DFT results

Calculations on MgNi$_5$Sn in P4/mmm (on the lattice of MgPd5Sn) with BLYP yield a N(E) within ~0.2 eV of E$_F$ of 1.225 states/eV per atom, a spin polarization near the Fermi level of -55.41 % and a largest atomic spin magnetic moment of 0.385 μ_B.
Calculations on MgYCu$_2$ in P6$_3$/mmc with SOGGA11 yield a N(E) within ~0.2 eV of E$_F$ of 0.744 states/eV per atom.
With HSE06, we obtain for V$_3$N in P$\bar{6}$m2 (on the lattice of Mn3N) a N(E) within ~0.2 eV of E$_F$ of 0.712 states/eV per atom and a Fermi velocity averaged over the Fermi surface of 3.270 10⁵ m/s.
With BEEF-vdW, we obtain for TaNbSi3C5 in P3m1 (+1% uniaxial strain along [1-100]) a N(E) within ~0.2 eV of E$_F$ of 0.350 states/eV per atom, a strain energy of 1.231 meV per atom and a longitudinal stress in uniaxial tension (+) or compression (−) of 3.416 GPa.
Calculations on Rh$_2$CoSi in I4/mmm with MVS yield a N(E) within ~0.2 eV of E$_F$ of 0.856 states/eV per atom, a Fermi velocity averaged over the Fermi surface of 2.929 10⁵ m/s, a spin polarization near the Fermi level of -66.01 % and a largest atomic spin magnetic moment of 2.036 μ_B.
Calculations on La$_2$Nb$_2$C$_3$ in C2/m with optPBE-vdW yield a N(E) within ~0.2 eV of E$_F$ of 0.767 states/eV per atom.
Calculations on TaSiC2 in P-4m2 (on the lattice of TiSiC2) with HSE06 yield a N(E) within ~0.2 eV of E$_F$ of 0.398 states/eV per atom and a Fermi velocity averaged over the Fermi surface of 4.997 10⁵ m/s.
Calculations on Co$_3$Cu$_2$Pd$_2$Ni in P$\bar{4}$m2 (on the lattice of Co3Pt2Pd2Ni) with r²SCAN yield a N(E) within ~0.2 eV of E$_F$ of 0.939 states/eV per atom, a spin polarization near the Fermi level of -68.87 % and a largest atomic spin magnetic moment of 2.137 μ_B.
Calculations on ordered Hf$_{0.5}$Zr$_{0.5}$TiMnRu in P$\bar{4}$m2 with WC yield a N(E) within ~0.2 eV of E$_F$ of 0.809 states/eV per atom and a largest atomic spin magnetic moment of 0.410 μ_B.
Calculations on LiMnN in Pmn2$_1$ with r²SCAN yield a N(E) within ~0.2 eV of E$_F$ of 0.314 states/eV per atom, a spin polarization near the Fermi level of 21.00 % and a largest atomic spin magnetic moment of 1.166 μ_B.
With r2SCAN+SOC, we obtain for Ba$_4$Al in I4/m a N(E) within ~0.2 eV of E$_F$ of 0.875 states/eV per atom.
With r²SCAN, we obtain for Li$_8$Cu in I4/mmm (+2% biaxial strain in the (100) plane, other dimensions held) a N(E) within ~0.2 eV of E$_F$ of 0.439 states/eV per atom.